- amorphous SiO2 with 4.1 OH per nm², reaction [CHO2]* + Ru(tmm)(CO)3 → [CHO2]Ru(tmm)(CO)2* + CO (Ru(tmm)(CO)3 = tricarbonyl(trimethylenemethane)ruthenium) at a full inhibitor layer of HCOOH (bound by HCOOH + OH* → CHO2* + H2O; 4.1 per nm²), less one molecule per cell,, 1.45 nm² cell, gas at 10 Pa: transition-state theory on r2SCAN+rVV10 (remark: not checked against measurements; an unconfirmed saddle; one patch of a glass that a learned potential made; the slab has a lower form; with estimated vibrations) Arrhenius activation energy of the surface reaction starting from the adsorbed state at 250 °C 1.70 eV, log₁₀ of the Arrhenius prefactor for the surface reaction starting from the adsorbed state, in s⁻¹, at 250 °C 11.9, log10 of the rate constant from the adsorbed state in s⁻¹ at 250 °C -4.5, log10(k_−1/s⁻¹) for the reverse step at 250 °C 8.1, base-10 logarithm of the reactive sticking coefficient, 250 °C -17.4
- clean Ru(0001), reaction BuCCH → C6H9* + H* (by C-H scission; BuCCH = 1-hexyne), cell footprint 1.01 nm², gas pressure set to 10 Pa: transition-state theory on rev-vdW-DF2//r2SCAN+rVV10 (remark: this method missed its lab check on sticking probabilities) Arrhenius activation energy of the surface reaction starting from the adsorbed state at 250 °C 0.55 eV, log10 of the rate constant from the adsorbed state in s⁻¹ at 250 °C 7.9, log10(k_−1/s⁻¹) for the reverse step at 250 °C 6.4, base-10 logarithm of the reactive sticking coefficient, 250 °C 0.0
- amorphous HfO2 with 6.7 OH/nm², reaction O-H* + Hf(NMe2)4 → O-Hf(NMe2)3* + HNMe2 (Hf(NMe2)4 = tetrakis(dimethylamido)hafnium) at a full inhibitor layer of acetylacetone (enol) (bound by Hacac + OH* → C5H7O2* + H2O; 3.3 per nm²), less one molecule per cell,, cell footprint 1.19 nm², gas pressure set to 10 Pa: transition-state theory on ωB97M-V//r2SCAN+rVV10 (remark: not checked against measurements; a surface atom is drawn up, over an unknown barrier; an unconfirmed saddle; one patch of a glass that a learned potential made; with estimated vibrations) Arrhenius activation energy of the surface reaction starting from the adsorbed state at 250 °C 1.48 eV, log10 of the rate constant from the adsorbed state in s⁻¹ at 250 °C -5.5, log10(k_−1/s⁻¹) for the reverse step at 250 °C 4.5, base-10 logarithm of the reactive sticking coefficient, 250 °C -17.4
- 4H-SiC(0001) surface with each outermost Si atom capped by a single H, reaction Si-H* + Ru(EtCp)2 → Si-Ru(EtCp)* + EtCpH (Ru(EtCp)2 = bis(ethylcyclopentadienyl)ruthenium), cell footprint 0.98 nm², gas pressure set to 10 Pa: transition-state theory on rev-vdW-DF2//r2SCAN+rVV10 (remark: this method missed its lab check on sticking probabilities; a lower path may exist; crowded by its periodic images; on the hexagonally stacked one of this polytype's two terraces; the saddle covers only part of the step; the saddle may be that of another motion) Arrhenius activation energy of the surface reaction starting from the adsorbed state at 250 °C 3.31 eV, log10 of the rate constant from the adsorbed state in s⁻¹ at 250 °C -19.2